Simulation summary

When a neutral Al-on-Y antisite in LaYAl2O6 [Imm2] (40-atom cell) is calculated with PBE0@PBE, the theoretical max. energy gap near E_F is 7.073 eV and the theoretical occupied-unoccupied gap is 7.073 eV.